DFT results

Hf1 Ni1 Ru2 Si4 [Pm] by rSCAN -> density of states within about 0.2 eV of the Fermi energy 0.301 states/eV per atom
C2 Mo1 Si1 [P3m1], biaxially strained by +1.6% in the (0001) plane by PET-OMat-S (machine-learned potential) (remark: without LO-TO splitting) -> maximum zone-center phonon frequency (no LO-TO splitting) 743 1/cm
Mg1 O2 Zn1 [C2/m] by rigid-ion Morse (force field) -> atomic volume 9.3 Å³/atom
C3 Sn5 [Cm] by PET-OMat-S (machine-learned potential) -> bulk elastic modulus 68 GPa
Hg2 S1 Se1 [Cm] by PBEsol (remark: without LO-TO splitting) -> maximum zone-center phonon frequency (no LO-TO splitting) 258 1/cm
HfPtS4 [P2/m], +1.5% biaxial strain in the (100) plane by optB86b-vdW -> calculated Eg (direct) 0.970 eV
C5 Ta4 Zr1 [C2/m] by PET-OMat-S (machine-learned potential) -> min. optical phonon freq. at Γ (imag. as negative) 96.29 1/cm
Mo1 N8 Nb7 [P2/m] by PBEsol -> density of states within about 0.4 eV of the Fermi energy 0.489 states/eV per atom
magnesium germanium nitride (MgGeN2) [R3m] by PET-OMAD-S (machine-learned potential) -> atomic volume 12.0 Å³/atom
AlBN2 [Amm2] by r2SCAN -> calculated band gap 3.02 eV
Te8S [C2] by HSE06@PBE -> calculated Eg (direct) 0.529 eV
BiSbTe3, sheet by PBE0@PBE -> ionisation energy 5.71 eV
rhombohedral lanthanum gallium oxide [R-3c] by PBE -> a-axis lattice constant 5.600 Å, unit-cell parameter c 13.46 Å, density 6.992 g/cc, average nearest-neighbour interatomic distance 2.087 Å, shortest O nearest-neighbour distance 2.006 Å, distance from oxygen to the furthest atom in its first coordination sphere 2.006 Å; vs lab value: a = 5.579, c = 13.54 Å (high-temperature, LaAlO3 type, high-temperature phase, hexagonal axes); LaGaO3 (perovskite, Pnma): density = 7.208 g/cm³ (from unit-cell volume)
Cl2 N2 Nb1 W1 [Cm] by PBE+D3(BJ) -> atomic volume 15.1 Å³/atom
Ge4 Si1 Sn3 [Cm], biaxially strained by -0.5% in the (001) plane by PBEsol -> atomic volume 26.5 Å³/atom
Al1 Bi2 Ga3 P2 [Amm2] by PBE -> min. optical phonon freq. at Γ (imag. as negative) 29.61 1/cm